| Formula | Symmetry | System | Theory | E_vac − EF [eV] |
|---|---|---|---|---|
| CaNiGe2 | Cmcm | (100) surface, no spin | r²SCAN | 3.75 |
| W2Mo3Si3 | Ibam, orthorhombic | (110) surface plane | r²SCAN | 4.79 |
| Eu4In2N | I41/amd | (100) surface | r²SCAN | 2.90 |
| Rh2HfIn | I4/mmm, tetragonal | (112) surface plane | r²SCAN | 4.36 |
| MgCo6Ge6 | P6/mmm, hexagonal | (10-11) surface plane, spin polarisation off | r²SCAN | 3.88 |
| Ca3Cu4 | Cmcm | (021) surface | r²SCAN | 2.73 |
| CsMoN2 | Pbcm, orthorhombic | (110) surface plane | r²SCAN | 1.99 |
| Mn4FeGe3 | P-31m, trigonal | (11-22) surface plane | r²SCAN | 4.32 |
| ZrBeB | P-6m2, hexagonal | (11-22) surface plane | r²SCAN | 3.95 |
| V3SiC | Cmcm, orthorhombic | (130) surface plane | r²SCAN | 4.61 |
| Mo3Se4 | R-3 | (11-23) surface | RPBE | 5.13 |
| Mn2NbS6 | C2/m, monoclinic | (20-1) surface plane | r²SCAN | 5.51 |
| inverse perovskite Ba3PbO | - | (110) surface plane | r²SCAN+rVV10 | 1.84 |
| Ti2AgBe2 | P4/mbm, tetragonal | (210) surface plane | r²SCAN | 4.50 |
| SbAs2Se6 | C2/c, monoclinic | (30-1) surface plane | r²SCAN | 4.97 |
| HoIn | Pm-3m, cubic | (210) surface plane | r²SCAN | 3.51 |
| Tm2SnTe | I41/amd | (100) surface | r²SCAN | 3.98 |
| Ti2Co3Sn | P-3m1, trigonal | (10-10) surface plane | r²SCAN | 4.03 |
| LaGeBi | Cmcm, orthorhombic | (021) surface plane | r²SCAN+rVV10 | 4.27 |
| HfMo | Pm-3m | (110) surface | r²SCAN+rVV10 | 4.61 |
| Lu2CoGa4Ge2 | I4/mmm, tetragonal | (001) surface plane, spin polarisation off | r²SCAN | 3.48 |
| Cu2ZrSn | P6_3/mmc, hexagonal | (21-30) surface plane | r²SCAN | 4.64 |
| Ni6InSi | P4/mmm, tetragonal | (113) surface plane, spin polarisation off | LDA | 4.95 |
| Ti5Rh6Al | Immm, orthorhombic | (121) surface plane | r²SCAN | 4.02 |
| KMg2Au3 | Cmcm, orthorhombic | (120) surface plane | r²SCAN | 3.46 |
| MnPt | P4/mmm | (102) surface | r²SCAN | 4.11 |
| Ca4Hg3Sb | I4/mmm, tetragonal | (114) surface plane | r²SCAN | 3.13 |
| Nd3IrSi2 | Pnma, orthorhombic | (100) surface plane | r²SCAN | 2.84 |
| ScZr2Sb | I-4 | (100) surface | r²SCAN+rVV10 | 3.41 |
| SrAuIn2 | Cmcm, orthorhombic | (170) surface plane | r²SCAN | 3.11 |
| Nb6AlSn | Pm-3 | (201) surface | r²SCAN | 4.00 |
| Ti5Cu3 | P4/mmm | (104) surface | r²SCAN | 4.15 |